First-principles data

1. intermetallic Ni2Al3 [P-3m1], Mg_Al, Al 1a site: r²SCAN (remark: not checked against measurements) formation energy relative to the most stable Mg site in the extreme Ni-rich limit, where a native defect has zero formation energy 0.08 eV, formation energy relative to the most stable Mg site in the extreme Al-rich limit, where a native defect has zero formation energy 0.48 eV, defect formation energy relative to the lowest-energy Mg site, with chemical potentials halfway between their extremes 0.16 eV
2. Al3Ti [I4/mmm], Mg on Al's site, the 4d Al site, D022 structure: r²SCAN (remark: not checked against measurements) formation energy relative to the most stable Mg site in the extreme Al-rich limit, where a native defect has zero formation energy 1.43 eV, formation energy relative to the most stable Mg site in the extreme Ti-rich limit, where a native defect has zero formation energy 0.16 eV, defect formation energy relative to the lowest-energy Mg site, with chemical potentials halfway between their extremes 0.16 eV
3. intermetallic CuAl [C2/m], Mg_Al, Al sublattice 2d, lattice parameter β = 125°: GGA-PBEsol (remark: not checked against measurements) formation energy relative to the most stable Mg site in the extreme Cu-rich limit, where a native defect has zero formation energy 0.20 eV, formation energy relative to the most stable Mg site in the extreme Al-rich limit, where a native defect has zero formation energy 0.20 eV, defect formation energy relative to the lowest-energy Mg site, with chemical potentials halfway between their extremes 0.20 eV
4. copper dialuminide [I4/mcm], Mg_Al: RPBE (remark: not checked against measurements) formation energy relative to the most stable Mg site in the extreme Cu-rich limit, where a native defect has zero formation energy 0.00 eV, formation energy relative to the most stable Mg site in the extreme Al-rich limit, where a native defect has zero formation energy 0.00 eV, defect formation energy relative to the lowest-energy Mg site, with chemical potentials halfway between their extremes 0.00 eV
5. zirconium trialuminide [I4/mmm], Mg_Al, 4d Wyckoff site of Al, ZrAl3 structure type, Pearson symbol tI16: r²SCAN (remark: not checked against measurements) formation energy relative to the most stable Mg site in the extreme Al-rich limit, where a native defect has zero formation energy 1.16 eV, formation energy relative to the most stable Mg site in the extreme Zr-rich limit, where a native defect has zero formation energy 0.00 eV, defect formation energy relative to the lowest-energy Mg site, with chemical potentials halfway between their extremes 0.00 eV
6. nickel monosilicide [Pnma], Mg_Ni: RPBE (remark: not checked against measurements) formation energy relative to the most stable Mg site in the extreme Ni-rich limit, where a native defect has zero formation energy 3.17 eV, formation energy relative to the most stable Mg site in the extreme Si-rich limit, where a native defect has zero formation energy 0.00 eV, defect formation energy relative to the lowest-energy Mg site, with chemical potentials halfway between their extremes 1.30 eV
7. RuAl [Pm-3m], Mg on Al's site: r²SCAN (remark: not checked against measurements) formation energy relative to the most stable Mg site in the extreme Ru-rich limit, where a native defect has zero formation energy 0.00 eV, formation energy relative to the most stable Mg site in the extreme Al-rich limit, where a native defect has zero formation energy 1.21 eV, defect formation energy relative to the lowest-energy Mg site, with chemical potentials halfway between their extremes 0.26 eV